First-principles data

HfCp(NMe2)3 adsorbed on hydroxylated monoclinic ZrO2(-111), with 4.5 bridging OH per nm², adsorbed without dissociation, 0.75/nm² | rev-vdW-DF2//r2SCAN+rVV10 (remark: not checked against measurements; partly dissociated, with a bond stretched by over 18%; at best metastable, as a reacted form is lower in r2SCAN+rVV10; a bond of the surface opens) | adsorption energy (negative if bound) -1.28 eV
amorphous In-Ga oxide (In:Ga = 1:1), In atom (bonded to 4 O; to 5 O without the defect; 2.38 Å from the defect) at an O vacancy (charge +2; the missing O was bonded to 3 In and 1 Ga; nearest metals In at 2.4 Å, In at 2.4 Å, Ga at 2.5 Å, In at 2.6 Å and Ga at 3.1 Å) | LAK on r2SCAN geometries (remark: such values missed their lab check, which had only other elements; a learned potential made the glass; includes a lasting rearrangement of the glass) | quadrupole coupling C_Q of ¹¹⁵In 262 MHz
HfSi₂ (No. 63), C49 phase (c < a < b setting), uniaxial tension along [100], lateral stresses relaxed | DFT-r2SCAN | transverse strain (along [010], at 1% tensile strain) -0.3 % | transverse strain (along [010], at 2.5% tensile strain) -0.8 % | transverse strain (along [010], at 5% tensile strain) -1.5 % | transverse strain (along [010], at 7.5% tensile strain) -2.0 % | transverse strain (along [010], at 10% tensile strain) -2.6 %
B at the Σ3 (110) twist grain boundary in bcc W, interstitial, 4.69 solute atoms per nm² | r2SCAN + Landauer transport (remark: this method missed its lab check on pure metals' clean boundaries; the functionals differ widely on the added resistance; may not be converged) | specific resistance added to the clean boundary's 0.22 fΩ m² | specific resistance 1.73 fΩ m² | mean electron reflection probability 58.1 % | Landauer conductance per area 0.3364 ×10¹⁵ S/m²
amorphous InGaZnO₄ with a low mass density of 5.53 g cm⁻³, O atom (neighbours Zn at 1.96 Å (which has 4 O), Zn at 2.09 Å (4 O), In at 2.11 Å (5 O), In at 2.30 Å (5 O)), defect-free, melt-quenched sample 7, broadened by 1 eV, energy scale aligned to the experimental peak of ZnO | LAK with a full core hole on r2SCAN geometries (remark: not checked against measurements; a learned potential made the glass) | peak cross-section of the O K-edge absorption (1st of 3 peaks) 1.07 Mb | peak cross-section of the O K-edge absorption (2nd of 3 peaks) 0.91 Mb | peak cross-section of the O K-edge absorption (3rd of 3 peaks) 0.32 Mb
amorphous GaZnO_x (Ga/Zn = 1/2), O atom (of a hydroxyl; neighbours Zn at 2.03 Å (which has 4 O), Zn at 2.12 Å (4 O), Zn at 2.13 Å (4 O); H at 0.972 Å; 0.97 Å from the defect) at interstitial H (charge +1; as a hydroxyl; nearest metals Zn at 2.5 Å, Zn at 2.5 Å, Zn at 2.5 Å, Zn at 2.9 Å and Ga at 2.9 Å), 1 eV broadening, energies calibrated against the measured ZnO peak | r2SCAN with half a core hole (remark: such values missed their lab check; a learned potential made the glass) | onset of the O K-edge absorption (where the cross-section reaches 0.25 Mb) 533.82 eV | centroid of the O K-edge absorption (over 528 to 548 eV) 539.94 eV | peak energy of the O K-edge absorption (1st of 2 peaks) 539.3 eV | peak energy of the O K-edge absorption (2nd of 2 peaks) 543.8 eV
rutile GeO2 (P42/mnm), Y on Ge's site, charge 0, spin 1/2, about Cs symmetry, nucleus: O with 3 Ge at 1.87 to 1.92 Å, 2.52 Å from the atom with the most spin, mean of 2 alike | DD-PBE0 on HSE06 geometries | isotropic ¹⁷O hyperfine coupling a -3.90 MHz | axial ¹⁷O hyperfine coupling b (A∥ = a + 2b) -6.90 MHz | quadrupole coupling eQVzz/h of ¹⁷O 7.42 MHz | net spin on the atom (in its Voronoi cell) 0.035 electrons
single-silanol-terminated (101) surface of α-cristobalite SiO₂ with a hydroxyl density of 4.9 nm⁻², etch step (*NH)SiF2(CH3) + HF(g) + NH3(g) → *NH2 + NH3(g) + SiF3(CH3)(g) (HF breaking the last Si-N back bond, with NH3 as the proton's relay), 1.63 nm² surface cell | rev-vdW-DF2//r2SCAN+rVV10 (remark: not checked against measurements; a proton is already shared or passed in the adsorbed state) | co-adsorption energy of both molecules before reaction (negative if bound) -1.69 eV